Simulation summary

compound	symmetry	system	functional	result
Bi2O7Sr2	C2/m	-	r2SCAN	lattice parameter along the a axis 7.261 Å; lattice parameter b 10.64 Å; unit cell dimension c 5.682 Å; density 5.450 g/cm^3; mean NN distance 2.081 Å; β (conventional cell) 101.8 °
Co2Cu3Ta3	P-62m	-	r2SCAN	average DOS within approximately ±0.2 eV of the Fermi level 0.573 states/eV per atom
ZrNbO4	R-3m	-	LDA	atomic volume 10.3 Å³ per atom
Sr2Pt4AgSb3	P-4m2	-3% uniaxial strain along [001]	PET-MAD-S 1.6 (machine-learned potential)	atomic volume 22.6 Å³ per atom
Hg2Be4S3Se3	P3m1	-	PBEsol	average electron effective mass 0.20 m0
Fe2Ni2PdPt2	C2/m	-0.5% uniaxial strain along [001]	PBEsol	average DOS within approximately ±0.2 eV of the Fermi level 0.912 states/eV per atom; spin polarisation in the vicinity of the Fermi level -49.39 %; maximum atom-resolved spin moment 2.848 μB; E(ε) − E(0) 0.202 meV per atom; uniaxial tensile stress (negative in compression) -0.929 GPa
Ba6K3O3P2Sb	C2/m	-	M06-SX	calculated minimum direct energy gap 1.143 eV
Ni2AuIn	P4/mmm	+1.5% biaxial strain in the (100) plane	MACE-MPA-0 (machine-learned potential)	E(ε) − E(0) 3.627 meV per atom; average in-plane stress (σ_xx + σ_yy)/2 (tensile > 0) 2.538 GPa
MgCdSe2	P3m1	-	PBEsol+D3(BJ)	atomic volume 26.2 Å³ per atom
SiTi2	I4/mcm	on the lattice of Ti2Ge	PBEsol	C33 239.7 GPa; C44 116.0 GPa; Poisson's ratio (Voigt–Reuss–Hill average) 0.201; polycrystalline P-wave velocity 7.558 km s⁻¹; speed of sound (shear waves, polycrystal) 4.626 km s⁻¹; elastic Debye temperature θ_D 606.1 K
CuInO6Sn2	R3	-	vdW-DF-cx	E_form -1.44 eV/atom
α-Na2O4U	-	+1.5% shear strain between [100] and [010]	r2SCAN	wavenumber of the lowest-lying optical phonon at the Brillouin zone centre (negative if imaginary) 57.83 1/cm; average ε_∞ 3.578; n_∞ (orientational average) 1.891
Cr4Se8Zr	P-3m1	-	r2SCAN	magnetization M 0.89 μ_B/atom
PdSi2Ta2	P4/mbm	-	BEEF-vdW	atomic volume 15.3 Å³ per atom
CsPZn	P-6m2	-	mTASK	average electron effective mass 0.39 m0
rutile-type F2Pd	-	started as Pnnm	SCAN+rVV10	average DOS within approximately ±0.2 eV of the Fermi level 0.789 states/eV per atom; ΔE relative to the rutile structure 0.00 meV per atom